Computed values

HfZrSe2Te2 in P2/m, sheet, 1 layer / r²SCAN (remark: doubtful) / near-Fermi-level density of states (DOS, window half-width ≈ 0.2 eV) 0.145 states/eV per atom
Ni2In-type GeMnNi / LDA / near-Fermi-level density of states (DOS, window half-width ≈ 0.2 eV) 0.731 states/eV per atom / DOS spin polarization near E$_{F}$ -14.99 % / maximum atom-resolved spin moment 2.521 μ_B